Simulation summary

orthorhombic La2ScSn2 (space group No. 71)
functional: OFR2
D(E) averaged from about 0.2 eV below to about 0.2 eV above EF: 0.934 states/eV per atom

MgPt4Ni2Pd2 (space group Imm2)
functional: HSE06
D(E) averaged from about 0.2 eV below to about 0.2 eV above EF: 0.393 states/eV per atom
degree of spin polarisation around EF: -17.32 %
largest single-site spin moment (m_max): 1.448 μ_B